First-principles data

Compound & System & Method & Remark & Result \\
\hline
interstitial fluorine in amorphous indium gallium zinc oxide (In:Ga:Zn = 1:3:6) & at a site where it rests at charge -1 as a fluoride ion, with F bonded to Ga at 1.95 Å, Zn at 2.02 Å, Fermi level at the conduction band minimum, against ½F2 & HSE06 (relaxed in HSE06) & a learned potential made the glass; not checked against measurements; one site in one model & formation energy (charge -1) -3.74 eV \\
Co(CH$_3$)Cl adsorbed on the Co(0001) surface & - & RPBE//rev-vdW-DF2 & the same calculation in rev-vdW-DF2 missed its lab check & formation energy (against Co(s), CH4(g), HCl(g) and H2(g)) 0.72 eV \\